Calculated properties

formula & space group & theory & result & expt. \\
\hline
PbZnSe2 & R-3m & rev-vdW-DF2 & mass per unit volume 6.372 g cm⁻³; mean nearest-neighbor separation 2.651 Å; unit-cell edge length a 4.105 Å; cell parameter along the c axis 46.14 Å; average distance from the Se site to its first coordination shell 3.092 Å & - \\
Pb4AlGa3Si4H4 & P3m1 & GGA-PBEsol & mass per unit volume 6.858 g cm⁻³; mean nearest-neighbor separation 2.090 Å; unit-cell edge length a 8.271 Å; cell parameter along the c axis 4.828 Å; mean distance d_avg of the 3 nearest atoms from the Pb site 2.444 Å & - \\
TaZr2C3 & P-6m2 & GGA-PBEsol & mass per unit volume 7.769 g cm⁻³; mean nearest-neighbor separation 2.191 Å; unit-cell edge length a 3.794 Å; cell parameter along the c axis 13.70 Å; mean distance d_avg of the 5 nearest atoms from the Zr site 2.236 Å & - \\
LuAlO3 & Cm & r²SCAN & mass per unit volume 6.969 g cm⁻³; mean nearest-neighbor separation 1.924 Å; unit-cell edge length a 12.34 Å; b lattice parameter 3.099 Å; cell parameter along the c axis 6.547 Å; ∠(a, c) of the conventional cell 107.9 deg & LuAlO3 (perovskite, Pnma): density 8.34 g/cm³ (single crystal) \\
V3FeSi4 & R3 & GGA-PBEsol & mass per unit volume 5.385 g cm⁻³; mean nearest-neighbor separation 2.348 Å; unit-cell edge length a 6.561 Å; cell parameter along the c axis 7.966 Å; mean distance d_avg of the 13 nearest atoms from the V site 2.647 Å & - \\
Cu2CdSiO4 & P-3m1 & GGA-PBE & mass per unit volume 5.547 g cm⁻³; mean nearest-neighbor separation 1.913 Å; unit-cell edge length a 3.095 Å; cell parameter along the c axis 11.97 Å; mean distance d_avg of the 6 nearest atoms from the Cd site 2.250 Å & - \\
cubic Laves phase ScCo2 & - & GGA-PBEsol & mass per unit volume 6.956 g cm⁻³; mean nearest-neighbor separation 2.533 Å; unit-cell edge length a 6.775 Å; mean distance d_avg of the 6 nearest atoms from the Co site 2.395 Å & a = 6.928 Å (MgCu2 type) \\
K4GaTaCl12 & R-3m & GGA-PBEsol & mass per unit volume 2.829 g cm⁻³; mean nearest-neighbor separation 2.529 Å; unit-cell edge length a 6.954 Å; mean distance d_avg of the 6 nearest atoms from the Ga site 2.373 Å & - \\